Task: estimate the r²SCAN-D4/SMD//B3LYP-D4 result for the aqueous cleavage of the Si-N bond of Si(OH)3-N(SiH3)2 (a cluster model of silicon nitride) by water (helped by NH4⁺) (associative pathway, 3 additional explicit waters, etchant concentration 1 mol/L) (remark: this method missed its lab check; in ωB97M-V/SMD it lies below a neighboring minimum, so is no barrier from that side).
Answer: free energy of the second transition state (Si–N bond breaking and 2 hydrogen transfers) with respect to the isolated reactants at 25 °C 73.0 kJ mol⁻¹